compound & space group & system & functional & calculated band-gap energy [eV] \\
\hline
TaMo$_{5}$ & #65 & under biaxial strain of +1% in the (001) plane & HSE06 & 0.0 \\